Simulation summary

Q: What does r²SCAN+rVV10 give for a surface Ga atom (bonded to 3 O, and to F of the adsorbate; 1.3 Å below the adsorbate-free surface's top heavy atom) beside reacted F2 (split into F (on Ga and Zn) and F (on Ga)) on amorphous InGaZnO₄ surface at a coverage of 6.9 OH per nm² (θ = 0.86 nm⁻²) (remark: one small patch, and a learned potential made the glass; the surface is metastable, as it has a lower form; other products may be lower)?
A: The min. Ga-O bond distance is 1.87 Å, the maximum bond distance r_max(Ga–O) is 1.89 Å and the r(Ga_surf–F_ads) is 1.78 Å.